Computed values

With PBE+U, we obtain for Ba$_{2}$VO$_{3}$F (P4/nmm) a volume of 16.3 Å³/atom. With AM05, we obtain for AuInSbCl (R3m) (at 1.5 GPa) a DOS within ~0.2 eV of E$_{F}$ of 0.458 states/eV per atom and a mean magnitude of the group velocity on the Fermi surface of 6.177 10⁵ m/s. Calculations on Al$_{6}$As$_{5}$Sb (Cm) with DFT-PBEsol yield a volume of 23.9 Å³/atom. Calculations on TaTi$_{3}$C$_{4}$ (P-43m) with DFT (LDA) yield an E$_{f}$ of -0.14 eV atom⁻¹.